ordered Mg2IrGe0.5Si0.5 in #187 was studied in DFT-r2SCAN, where its free-carrier plasma frequency equals 5.1 eV, its ⟨v_F²⟩^(1/2) equals 0.90 ×10⁶ m/s, its spin-summed Fermi-level DOS equals 0.21 per eV per atom, its electron–phonon mass-enhancement parameter λ equals 0.24, its transport electron-phonon coupling constant equals 0.26 and its energy below which phonons contribute 50% of the transport coupling constant λtr equals 15 meV. Within DFT-r2SCAN, MgCdSe2 in P-4m2 is found to have a refractive index for light polarized perpendicular to the c axis of 2.279 and a nc of 2.267. Holes in the valence band of B6Ba3O16Si2 in #2 was studied in r2SCAN + spin-orbit coupling (remark: The holes are so heavy that they may hop rather than move in bands, which the calculation assumes), where its largest ratio of power factor to scattering time at 300 K equals 6.3 ×10¹⁰ W/(m K² s), its largest ratio of power factor to scattering time at 600 K equals 7.0 ×10¹⁰ W/(m K² s) and its largest ratio of power factor to scattering time at 900 K equals 6.2 ×10¹⁰ W/(m K² s). Holes in Si2Te in Cmcm was studied in HSE06 + spin-orbit coupling, where its (S²σ/τ)_max at T = 900 K subject to abs(S) ≥ 100 μV/K equals 22 ×10¹⁰ W/(m K² s).